Task: estimate the r²SCAN+rVV10 result for bis(dimethylamino)dimethylsilane adsorbed on bare platinum(111) (simulation cell cross-section 1.07 nm²) (remark: its electronic state is in doubt).
Answer: μ_cell(after adsorption) − μ_cell(before adsorption), positive for the positive end outward 1.34 e Å, adsorption-induced work function change -2.28 eV, vibrational zero-point term in the adsorption energy 0.07 eV and harmonic adsorption entropy at 250 °C and 1 bar -244 J/(mol K)

Task: estimate the r²SCAN+rVV10 result for Hf(NO3)4 adsorbed on amorphous MoO3 with 4.1 OH per nm² (a model of molybdenum's native oxide) (1.46 nm² cell) (remark: one patch of a glass that a learned potential made).
Answer: μ_cell(after adsorption) − μ_cell(before adsorption), positive for the positive end outward -0.40 e Å, vibrational zero-point term in the adsorption energy 0.05 eV and harmonic adsorption entropy at 250 °C and 1 bar -227 J/(mol K)